{"compound": "Ba3Ru2O7", "space_group": "#139", "system": "-2% strain applied along the [001] axis", "method": "PBEsol", "remark": "doubtful", "net spin moment [Bohr magnetons per atom]": 0.28}
{"compound": "Sr2NiGaF9", "space_group": "#4", "method": "PBE+U", "net spin moment [Bohr magnetons per atom]": 0.15}
{"compound": "MnAs", "space_group": "P63/mmc", "system": "on the lattice of MnSb", "method": "AM05", "net spin moment [Bohr magnetons per atom]": 1.70, "experiment": "unstrained MnAs (NiAs type, P63/mmc): saturation moment per atom = 1.7 μB (extrapolated to 0 K, magnetization)"}
{"compound": "Eu12Co6Pb", "space_group": "#204", "method": "PBE+U", "net spin moment [Bohr magnetons per atom]": 4.33}
{"compound": "RbCuMnN2", "space_group": "P-4m2", "system": "at 3 GPa", "method": "LDA", "net spin moment [Bohr magnetons per atom]": 0.52}
{"compound": "ScMnNi2P2", "space_group": "#31", "method": "PBEsol", "net spin moment [Bohr magnetons per atom]": 0.52}
{"compound": "FeNbTe4", "space_group": "#10", "method": "rev-vdW-DF2", "net spin moment [Bohr magnetons per atom]": 0.10}
{"compound": "TiTa2NbCo8", "space_group": "#160", "system": "-1.6% strain applied along the [0001] axis", "method": "PBEsol", "net spin moment [Bohr magnetons per atom]": 0.10}
{"compound": "bcc Fe", "method": "LDA", "net spin moment [Bohr magnetons per atom]": 2.04, "experiment": "saturation moment per atom = 2.2 μB (bcc)"}
{"compound": "Bh-ordered CoPt", "method": "optB88-vdW", "net spin moment [Bohr magnetons per atom]": 1.07, "experiment": "CoPt (tetragonal, P4/mmm): saturation moment per atom = 1.18 μB"}
{"compound": "NaFeS2O8", "space_group": "C2/m", "method": "PBE", "net spin moment [Bohr magnetons per atom]": 0.42}
{"compound": "Mn4Se3Te", "system": "sheet, +0.75% uniaxial strain along a shortest lattice vector", "method": "PBEsol", "net spin moment [Bohr magnetons per atom]": 0.69}